Simulation summary

Boltzmann equation in PET-MAD, on a structure that the potential relaxed and DFT didn't run on Li2CuTaSe4 in P-42m, temperature: 300 finished: mean lattice thermal conductivity κ_L at 300 K (BTE, machine learning potential) = 3.66 W/m·K, MLIP-BTE lattice thermal conductivity κ_L in the best-conducting direction at 300 K = 6.97 W/m·K, lattice thermal conductivity along the least conductive direction at 300 K (BTE, machine-learned potential) = 2.01 W/m·K, κ_L,max/κ_L,min at 300 K (MLIP, BTE) = 3.47, direction-averaged LTC in the isotopically pure limit at 300 K (MLP-based phonon BTE) = 3.72 W/m·K, phonon ⟨Γ/ω⟩ at 300 K (MLIP, BTE) = 2.62 %
DFT-r2SCAN run on Nd7Cu8O16 in I4/mmm finished: variation of reflectance R with polarisation at 633 nm = 6 points, average interband ε_2 from 800 to 2500 nm = 2.8, spectrally averaged (700–1350 nm) volume-normalised absorption of a small nanosphere in water = 24.3 μm² per μm³, spectrally averaged (400–700 nm) volume-normalised absorption of a small nanosphere in water = 10.6 μm² per μm³
an optimally tuned hybrid (PBE-based) run on HfSnO4 in Cmmm finished: tuned short-range Hartree–Fock exchange fraction = 26.0 %, spread of the Wannier function used for tuning = 0.93 Å²
r2SCAN's bands fitted to HSE06's (without spin-orbit coupling) run on Te8Se in C2, temperature: 300, bands: hse06, doping: 18 finished: input band gap at the HSE06 level (below zero for overlapping bands) = 0.93 eV